Simulation summary

HSE06 gives silver aluminum titanium selenide (AgAlTiSe4) (I-4, no. 82) a ΔHf of -0.9 eV per atom.

r²SCAN gives La4GeAsTe2 (P2/m) (-0.5% biaxial strain in the (010) plane) a longest Te bond length in the first coordination shell of 3.306 Å and a lattice strain Δd/d0 of the (010) planes of 0.357 %.

HSE06 gives LiAs3O8 (C2/m) a calculated band gap of 3.2 eV.

PBEsol predicts that CsLiZrF6 (P312) has a volume of 19 A^3/atom.